When rhombohedral BiMgCo₃O₈ [#166] (calculated at 600 K) is calculated with r²SCAN+U, the median mean free path of heat carriers is 23 nm, the median phonon group velocity (heat-carrying modes) is 3.4 km/s and the median lifetime of heat-carrying phonons is 7.4 ps.